Q: What does r2SCAN, with independent particles give for Ho₂Ni₂Al (Immm, No. 71)?
A: The film k at 193 nm is 1.76 and the real part of the film's complex refractive index at 193 nm is 1.34.

Q: What does r2SCAN, with independent particles give for La₁₁Ir₄In₉ (Cmmm, No. 65)?
A: The film k at 193 nm is 2.03, the real part of the film's complex refractive index at 193 nm is 0.95 and the film thickness required to reach an optical density of 3 at 193 nm is 56 nm.